First-principles data

With DFT (r2SCAN), we obtain for orthorhombic WDyB₄ (Pbam) a phonon free energy Fph(50 K) of 86 meV per atom, a phonon free energy Fph(100 K) of 85 meV per atom, a phonon free energy Fph(200 K) of 79 meV per atom, a phonon free energy Fph(298 K) of 66 meV per atom, a phonon free energy Fph(600 K) of -4 meV per atom and a phonon free energy Fph(1000 K) of -149 meV per atom.
Calculations on monoclinic MoTa₁₂O₃₃ (C2) with DFT (r2SCAN) yield an effective LO phonon energy ħω_LO of 72 meV.
Calculations on anti-Ruddlesden-Popper Na₄OI₂ with DFT (r2SCAN) yield a √⟨u²⟩ per Cartesian component for Na at 0 K of 0.073 Å, a √⟨u²⟩ per Cartesian component for O at 0 K of 0.064 Å and a √⟨u²⟩ per Cartesian component for I at 0 K of 0.048 Å.
Calculations on ScGaO3 (C2/c) with DFT (r2SCAN) yield a Fröhlich polaron binding energy Ep (hole) of 305 meV and a Fröhlich binding energy for electrons of 135 meV.